First-principles data

alpha-Ga$_2$O$_3$, iron atom occupying a gallium lattice site, charge +2, 3 unpaired electrons, no free-carrier scattering, 1e20 defects/cm³ | PBEsol (partly with r2SCAN force constants) + T-matrix and Boltzmann transport (remark: the same calculation in r2SCAN missed its lab check on dopants that give free carriers; leaves out scattering by the defect's spin or reorientation) | mean rate of pure mass-difference scattering of phonons by defects at 1.5 THz 0.011 ns⁻¹ | mean rate of pure mass-difference scattering of phonons by defects at 2 THz 0.039 ns⁻¹ | mean rate of pure mass-difference scattering of phonons by defects at 3 THz 0.28 ns⁻¹ | mean rate of pure mass-difference scattering of phonons by defects at 4 THz 2.0 ns⁻¹ | mean rate of pure mass-difference scattering of phonons by defects at 6 THz 4.5 ns⁻¹ | mean rate of pure mass-difference scattering of phonons by defects at 8 THz 6.1 ns⁻¹
4H-SiC (P6$_3$mc), ruthenium atom occupying a carbon lattice site, 4H polytype, quasi-cubic (k) C site, neutral, 1e20 defects/cm³ | HSE06 (partly with r2SCAN force constants) + T-matrix and Boltzmann transport (remark: the same calculation in r2SCAN missed its lab check; from a small supercell, whose images affect the defect strongly; rough, as it relaxed to another structure than r2SCAN's; that move may be an artifact of one k-point) | mean rate of pure mass-difference scattering of phonons by defects at 2 THz 0.90 ns⁻¹ | mean rate of pure mass-difference scattering of phonons by defects at 3 THz 6.5 ns⁻¹ | mean rate of pure mass-difference scattering of phonons by defects at 4 THz 39 ns⁻¹ | mean rate of pure mass-difference scattering of phonons by defects at 6 THz 370 ns⁻¹ | mean rate of pure mass-difference scattering of phonons by defects at 8 THz 89 ns⁻¹ | mean rate of pure mass-difference scattering of phonons by defects at 12 THz 72 ns⁻¹